At the PBEsol + non-self-consistent spin-orbit coupling on rescaled r2SCAN geometries level, a freestanding 1.09-nm-thick (110)-oriented thin film of cubic Ir (space group Fm-3m) (thickness: 8 atomic layers, top-side adsorbate: ordered O at 9.5 atoms/nm², temperature: 300 K, transport direction: [1-10]) (remark: not checked against measurements) shows a width-normalized ballistic conductance at ΔEF = -0.2 eV of 16.2 G₀/nm, a width-normalized ballistic conductance at ΔEF = -0.1 eV of 17.4 G₀/nm, a width-normalized ballistic conductance at ΔEF = +0.1 eV of 17.4 G₀/nm and a width-normalized ballistic conductance at ΔEF = +0.2 eV of 17.1 G₀/nm. According to RPBE on rescaled r2SCAN geometries, a freestanding 0.64-nm-thick (110)-oriented thin film of cubic IrAl (space group Pm-3m) (thickness: 3 atomic layers, top-side adsorbate: ordered Cl at 7.9 atoms/nm², temperature: 300 K, transport direction: [1-10]) (remark: not checked against measurements; the adsorbed atoms are so close that they probably repel and overlap) has a Sharvin conductance per unit width of 3.40 G₀/nm, a Sharvin conductance per unit cross section GSh/A of 0.410 ×10¹⁵ S/m², a conductance per unit cross section relative to bulk in the ballistic limit of 1.28, a σ/σ_bulk in the constant relaxation time approximation with τ = τ_bulk of 0.569 and a ballistic conductance relative to the clean film along the same crystal direction of 0.479. At the RPBE on rescaled r2SCAN geometries level, a freestanding 1.89-nm-thick (110)-oriented thin film of cubic RhAl (space group Pm-3m) (9-atomic-layer film with current flowing along [1-10] at 300 K) (remark: not checked against measurements) shows a width-normalized ballistic conductance at ΔEF = -0.2 eV of 8.60 G₀/nm, a width-normalized ballistic conductance at ΔEF = -0.1 eV of 8.16 G₀/nm, a width-normalized ballistic conductance at ΔEF = +0.1 eV of 9.33 G₀/nm and a width-normalized ballistic conductance at ΔEF = +0.2 eV of 11.2 G₀/nm. According to r2SCAN, a free-standing 1.73 nm thick (111) film of NiAl (space group Pm-3m) (21 atomic layers, both faces Al-terminated, 300 K, current along [10-1]) (remark: not checked against measurements) has a width-normalized ballistic conductance at ΔEF = -0.2 eV of 16.3 G₀/nm, a width-normalized ballistic conductance at ΔEF = -0.1 eV of 16.2 G₀/nm, a width-normalized ballistic conductance at ΔEF = +0.1 eV of 16.1 G₀/nm and a width-normalized ballistic conductance at ΔEF = +0.2 eV of 14.8 G₀/nm. According to PBEsol + non-self-consistent spin-orbit coupling on rescaled r2SCAN geometries, a freestanding 0.44-nm-thick (111)-oriented thin film of cubic Rh (space group Fm-3m) (2-atomic-layer film with current flowing along [10-1] at 300 K) (remark: not checked against measurements; the relaxation wasn't fully converged) has a width-normalized ballistic conductance at ΔEF = -0.2 eV of 11.9 G₀/nm, a width-normalized ballistic conductance at ΔEF = -0.1 eV of 12.0 G₀/nm, a width-normalized ballistic conductance at ΔEF = +0.1 eV of 11.8 G₀/nm and a width-normalized ballistic conductance at ΔEF = +0.2 eV of 11.3 G₀/nm. According to PBEsol + non-self-consistent spin-orbit coupling on rescaled r2SCAN geometries, a free-standing 4.03 nm thick (111) film of Ag (space group Fm-3m) (17 atomic layers, 300 K, current along [1-21]) (remark: not checked against measurements) has a width-normalized ballistic conductance at ΔEF = -0.2 eV of 42.5 G₀/nm, a width-normalized ballistic conductance at ΔEF = -0.1 eV of 43.3 G₀/nm, a width-normalized ballistic conductance at ΔEF = +0.1 eV of 43.9 G₀/nm and a width-normalized ballistic conductance at ΔEF = +0.2 eV of 44.0 G₀/nm. According to PBEsol + non-self-consistent spin-orbit coupling on rescaled r2SCAN geometries, a freestanding 3.06-nm-thick (110)-oriented thin film of cubic Au (space group Fm-3m) (21-atomic-layer film with current flowing along [1-10] at 300 K) (remark: not checked against measurements) has a width-normalized ballistic conductance at ΔEF = -0.2 eV of 34.6 G₀/nm, a width-normalized ballistic conductance at ΔEF = -0.1 eV of 34.8 G₀/nm, a width-normalized ballistic conductance at ΔEF = +0.1 eV of 36.2 G₀/nm and a width-normalized ballistic conductance at ΔEF = +0.2 eV of 36.2 G₀/nm. At the r2SCAN on rescaled PBEsol geometries level, a freestanding 2.99-nm-thick (110)-oriented thin film of cubic CoAl (space group Pm-3m) (15-atomic-layer film with current flowing along [001] at 300 K) (remark: not checked against measurements) shows a width-normalized ballistic conductance at ΔEF = -0.2 eV of 18.4 G₀/nm, a width-normalized ballistic conductance at ΔEF = -0.1 eV of 19.0 G₀/nm, a width-normalized ballistic conductance at ΔEF = +0.1 eV of 19.7 G₀/nm and a width-normalized ballistic conductance at ΔEF = +0.2 eV of 24.8 G₀/nm. At the r2SCAN level, a free-standing 1.3 nm thick (0001) film of TaN (space group P-6m2) (9 atomic layers, both faces Ta-terminated, 300 K, current along [11-20]) (remark: not checked against measurements; magnetic here, unlike the bulk, perhaps spuriously; functionals differ widely on its moments; another spin state competes) shows a width-normalized ballistic conductance at ΔEF = -0.2 eV of 9.27 G₀/nm, a width-normalized ballistic conductance at ΔEF = -0.1 eV of 7.61 G₀/nm, a width-normalized ballistic conductance at ΔEF = +0.1 eV of 5.67 G₀/nm and a width-normalized ballistic conductance at ΔEF = +0.2 eV of 5.01 G₀/nm. According to RPBE on rescaled r2SCAN geometries, a freestanding 0.69-nm-thick (100)-oriented thin film of tetragonal NbAs (space group I41md) (thickness: 4 atomic layers, top-side adsorbate: ordered H at 2.4 atoms/nm², temperature: 300 K, transport direction: [010]) (remark: not checked against measurements; a slightly lower magnetic state may exist) has a Sharvin conductance per unit width of 3.49 G₀/nm, a Sharvin conductance per unit cross section GSh/A of 0.387 ×10¹⁵ S/m², a conductance per unit cross section relative to bulk in the ballistic limit of 7.23 and a σ/σ_bulk in the constant relaxation time approximation with τ = τ_bulk of 3.35. At the r2SCAN level, a freestanding 1.42-nm-thick (111)-oriented thin film of cubic Al3Sc (space group Pm-3m) (6-atomic-layer film with current flowing along [10-1] at 300 K) (remark: not checked against measurements) shows a width-normalized ballistic conductance at ΔEF = -0.2 eV of 8.52 G₀/nm, a width-normalized ballistic conductance at ΔEF = -0.1 eV of 7.01 G₀/nm, a width-normalized ballistic conductance at ΔEF = +0.1 eV of 7.04 G₀/nm and a width-normalized ballistic conductance at ΔEF = +0.2 eV of 6.72 G₀/nm. According to r2SCAN, a freestanding 1.19-nm-thick (10-10)-oriented thin film of hexagonal Os (space group P63/mmc) (10-atomic-layer slab, Os termination on both sides, each cut 0.79 Å above the adjacent layer, 300 K, current ∥ [0001]) (remark: not checked against measurements; magnetic here, unlike the bulk, perhaps spuriously; functionals differ widely on its moments) has a width-normalized ballistic conductance at ΔEF = -0.2 eV of 16.9 G₀/nm, a width-normalized ballistic conductance at ΔEF = -0.1 eV of 15.6 G₀/nm, a width-normalized ballistic conductance at ΔEF = +0.1 eV of 15.2 G₀/nm and a width-normalized ballistic conductance at ΔEF = +0.2 eV of 14.9 G₀/nm.